- K2Nd2Sb2O in I4/mmm: DFT-r2SCAN average volume per atom 31.9 Å^3/atom
- P2N3Se in Cmc2_1, non-spin-polarized: r2SCAN+rVV10 heat of formation -0.02 eV per atom
- LiTaNb2N4 in Pnn2, (011) surface: DFT-r2SCAN γ_surf 2.41 J m⁻²
- Ca2MgO3 in Cmc21: DFT-r2SCAN heat of formation -3.08 eV per atom
- SrCe5Ni3 in P21/m: DFT-r2SCAN heat of formation -0.18 eV per atom
- Cu3VO6 in P-1: DFT-HSE06 heat of formation -1.22 eV per atom
- AlNb3O6 in R3m: DFT-r2SCAN heat of formation -2.69 eV per atom
- MgZrO3 in R3c: r2SCAN+U average volume per atom 11.5 Å^3/atom